Simulation summary

- NbS2 (space group P63/mmc): r²SCAN+rVV10 average DOS within approximately ±0.4 eV of the Fermi level 0.578 states/eV per atom
- CdNi3 (space group I4/mmm), non-spin-polarized: BEEF-vdW average DOS within approximately ±0.4 eV of the Fermi level 1.519 states/eV per atom
- Mo6US8 (space group R-3): PBEsol+D3(BJ)-ATM average DOS within approximately ±0.4 eV of the Fermi level 0.521 states/eV per atom, spin polarisation of the electronic states near the Fermi level 76.96 %, maximum local spin moment 1.950 μ_B
- V2ScB6 (space group P63/mmc): AM05 average DOS within approximately ±0.4 eV of the Fermi level 0.300 states/eV per atom, E − E(P6/mmm order, 50% unlike pairs) -3.284 meV per atom
- MoW5N6 (space group P3m1): SCAN average DOS within approximately ±0.4 eV of the Fermi level 0.645 states/eV per atom
- NiCo4WSi9 (space group R3m), -2.4% uniaxial deformation along [1-100]: r²SCAN+rVV10 average DOS within approximately ±0.4 eV of the Fermi level 0.314 states/eV per atom
- Ni2PtCo2Mn3 (space group Fmm2): HSE (remark: doubtful: the cells may be in different spin or electronic states, so their differences needn't come from the stated change) average DOS within approximately ±0.4 eV of the Fermi level 0.310 states/eV per atom, maximum local spin moment 3.987 μ_B
- VSn3S3Se5 (space group P3m1): r²SCAN+D3(BJ) average DOS within approximately ±0.4 eV of the Fermi level 0.392 states/eV per atom, spin polarisation of the electronic states near the Fermi level 18.93 %, maximum local spin moment 1.720 μ_B
- TiW3Zr2C6 (space group P4mm): vdW-DF average DOS within approximately ±0.4 eV of the Fermi level 0.390 states/eV per atom
- Cu4ScGd (space group Pnnm): GGA-PBEsol average DOS within approximately ±0.4 eV of the Fermi level 0.702 states/eV per atom, spin polarisation of the electronic states near the Fermi level -4.33 %, highest Gamma-point phonon wavenumber of the calculated cell 228.7 cm^-1, maximum local spin moment 7.022 μ_B, energy per atom referenced to the Pmna atomic arrangement -1.343 meV per atom
- CuMoTi6 (space group I4/mmm): GGA-PBEsol (remark: doubtful: it relaxed to a cell whose proportions differ from the given one's by over 8%) average DOS within approximately ±0.4 eV of the Fermi level 1.240 states/eV per atom
- La3GeS2 (space group C2/c): vdW-DF3-opt2 average DOS within approximately ±0.4 eV of the Fermi level 0.365 states/eV per atom
- Ge3Si6C5 (space group R3m), at 3 GPa: r²SCAN+rVV10 average DOS within approximately ±0.4 eV of the Fermi level 0.228 states/eV per atom
- SnSi6C3Ge4 (space group Cm): MS-B86bl average DOS within approximately ±0.4 eV of the Fermi level 0.175 states/eV per atom
- NbSi7C8 (space group P3m1): GFN1-xTB (tight binding) average DOS within approximately ±0.4 eV of the Fermi level 0.228 states/eV per atom
- NiPtAuZn (space group P4/mmm), no spin: LAK average DOS within approximately ±0.4 eV of the Fermi level 0.803 states/eV per atom
- In6Rh4Sc3Zr3 (space group Amm2), at a pressure of 16 GPa: revTPSS average DOS within approximately ±0.4 eV of the Fermi level 0.544 states/eV per atom
- AlPu (space group P4/mmm): GGA-PBEsol (remark: doubtful) average DOS within approximately ±0.4 eV of the Fermi level 2.018 states/eV per atom
- Ce2PdIn8 (space group P4/mmm), +1.5% uniaxial strain along [100]: r²SCAN average DOS within approximately ±0.4 eV of the Fermi level 0.636 states/eV per atom, spin polarisation of the electronic states near the Fermi level 34.53 %, maximum local spin moment 0.905 μ_B
- Mn5Co6Al (space group Cmmm): BEEF-vdW average DOS within approximately ±0.4 eV of the Fermi level 0.713 states/eV per atom, spin polarisation of the electronic states near the Fermi level 74.88 %, maximum local spin moment 2.773 μ_B
- Mg2Ge (space group Pnma), -1.6% biaxial strain in the (001) plane: GGA-PBEsol average DOS within approximately ±0.4 eV of the Fermi level 0.229 states/eV per atom, energy difference ΔE with respect to the unstrained lattice 3.682 meV per atom, mean biaxial stress (tension positive) -1.851 GPa
- Al3NiNb2 (space group P63/mmc), (10-10) plane strained biaxially by -2.4%: r²SCAN average DOS within approximately ±0.4 eV of the Fermi level 0.423 states/eV per atom, energy difference ΔE with respect to the unstrained lattice 21.87 meV per atom, mean biaxial stress (tension positive) -10.13 GPa
- CdZn3Pt4Hf4 (space group P-1): r²SCAN average DOS within approximately ±0.4 eV of the Fermi level 0.372 states/eV per atom
- Cu4In3Bi (space group Pmm2): r²SCAN average DOS within approximately ±0.4 eV of the Fermi level 0.360 states/eV per atom